First-principles data

According to ωB97M-V//r²SCAN+rVV10, the reaction Ru(EtCp)* + H2 → RuH(EtCp)* + H* (with that H on an atom that held the fragment) on β-Si3N4(0001) with 6.0 OH and 6.0 NH per nm², carrying the product of O-H* + Ru(EtCp)2 → O-Ru(EtCp)* + EtCpH (cell footprint 1.50 nm²) (remark: not checked against measurements; includes a rearrangement of the surface; the slab has a lower form) has a ΔE‡ (from the adsorbed state) of 1.02 eV.

According to rev-vdW-DF2//r²SCAN+rVV10, the etch step (*Si)SiH(OH)2 + HCl(g) → *SiH + SiHCl(OH)2(g) (HCl breaking the last Si-Si back bond) on H/Si(111) at a coverage of one H on every top-layer Si atom (computational cell spanning 1.15 nm² in the surface plane) (remark: r2SCAN+rVV10 missed its lab check on barriers) has an intrinsic activation barrier (referenced to the adsorbed reactants) of 1.16 eV, an E(TS) − E(separated reactants) of 0.88 eV and an E(TS) − E(adsorbed products) of 1.87 eV.